r2SCAN meta-GGA gives Bi substituting for Si at the Lomer dislocation in cubic Si (Fd-3m) (Burgers vector 1/2⟨110⟩, line along ⟨110⟩, glide plane (001), core structure: 5/7 ring, one defect per 15.4 Å of line) (remark: this method missed its lab check; the crystal between the cell's cores is strongly sheared) a segregation energy to the dislocation with E_F at VBM + 0.21 eV, sign chosen so that positive means attraction of 0.98 eV and a segregation energy to the dislocation with E_F at VBM + 0.54 eV, sign chosen so that positive means attraction of 1.16 eV.
HSE06 on r2SCAN geometries predicts that the Si vacancy at the C core of the Frank partial of vacancy type in hexagonal SiC (P63mc) (4H, 1/4[0001] Burgers vector, ⟨11-20⟩ line, (0001) fault, lowest core configuration found, one defect per 12.3 Å of dislocation line) (remark: the same calculation in r2SCAN missed its lab check in Si; a neighbour fills the vacancy at the core or in the bulk) has an E_b to the dislocation (E_b > 0 attractive), E_F at midgap, q_core = 0, q_bulk = +1 of 3.29 eV, a defect–dislocation interaction energy at defect charge q = +2, with attraction counted as positive of 2.80 eV, a defect–dislocation interaction energy at defect charge q = +1, with attraction counted as positive of 2.95 eV and a defect–dislocation interaction energy at defect charge q = -1, with attraction counted as positive of 3.96 eV.
RPBE on PBEsol geometries gives Mo-site V impurity at the mixed dislocation (b = 1/2⟨111⟩, character angle 71°) in cubic Mo (Im-3m) (1/2⟨111⟩(110) slip system, dislocation line along ⟨111⟩, one defect every 8.1 Å along the dislocation) (remark: the same calculation in r2SCAN missed its lab check in other metals) a segregation energy to the dislocation, sign chosen so that positive means attraction of 0.27 eV.
GGA-PBEsol gives Ta_W at the 1/2⟨111⟩ edge dislocation in cubic W (Im-3m) (1/2⟨111⟩(110) slip system, dislocation line along ⟨112⟩, one defect every 7.7 Å along the dislocation) (remark: the same calculation in r2SCAN missed its lab check) a segregation energy to the dislocation, sign chosen so that positive means attraction of 0.35 eV.
RPBE on PBEsol geometries gives Y on Cu's site at the 1/2⟨110⟩ edge dislocation in Cu (Fm-3m) (Burgers vector 1/2⟨110⟩, line along ⟨112⟩, glide plane (111), one defect per 8.7 Å of line) (remark: the same calculation in r2SCAN missed its lab check) a segregation energy to the dislocation, sign chosen so that positive means attraction of 0.77 eV.
HSE06 on r2SCAN geometries gives Fe replacing Ga at a mixed edge–screw threading dislocation with an a+c Burgers vector in hexagonal GaN (P63mc) (b = 1/3⟨11-23⟩, line direction [0001], slip plane (1-100), lowest-energy core found, one defect every 10.4 Å along the line) (remark: the same calculation in r2SCAN missed its lab check in Si; may not be converged with the cell's size; the clean core glided as it trapped holes) a segregation energy to the dislocation with E_F at VBM + 1 eV, sign chosen so that positive means attraction of 0.67 eV and a segregation energy to the dislocation with E_F at VBM + 2.79 eV, sign chosen so that positive means attraction of 1.28 eV.
HSE06 on r2SCAN geometries predicts that Si_As substitutional defect at a 90° Shockley partial with As core in cubic GaAs (F-43m) (Burgers vector 1/6⟨112⟩, line along ⟨110⟩, glide plane (111), core structure: glide set, with the double-period reconstruction, one defect per 16.0 Å of line) (remark: the same calculation in r2SCAN missed its lab check in Si; includes the potential of a charged line, which depends on the cell) has a defect–dislocation interaction energy at defect charge q = -1, with attraction counted as positive of 0.94 eV.
HSE06 on r2SCAN geometries predicts that substitutional C on the Ge site at the 30° Shockley partial dislocation in cubic Ge (Fd-3m) (Burgers vector 1/6⟨112⟩, line along ⟨110⟩, glide plane (111), core structure: glide set, with its core atoms paired along the line, one defect per 16.1 Å of line) (remark: the same calculation in r2SCAN missed its lab check in Si; an electronic state is unsure) has a segregation energy to the dislocation with E_F at VBM + 0.11 eV, sign chosen so that positive means attraction of 0.60 eV and a segregation energy to the dislocation with E_F at VBM + 0.61 eV, sign chosen so that positive means attraction of 0.60 eV.
GGA-PBEsol gives Mg_Ir at the 1/2⟨110⟩ edge dislocation in cubic Ir (Fm-3m) (1/2⟨110⟩(111) slip system, dislocation line along ⟨112⟩, one defect every 9.4 Å along the dislocation) (remark: the same calculation in r2SCAN missed its lab check in other metals) a segregation energy to the dislocation, sign chosen so that positive means attraction of 0.77 eV.